Calculations on quartz-type germanium dioxide (under biaxial strain of +1.5% in the (0001) plane) with DD-RSH-CAM yield a theoretical smallest direct gap of 8.047 eV. Measurements on unstrained GeO2 (hexagonal, quartz type, P3121) find a band gap of 6.6 eV.